Computed values

Compound & Symmetry & Method & Computed E$_g$^dir [eV] \\
\hline
Mg4HfSiO8 & C2/m & HSE06@PBE & 5.256 \\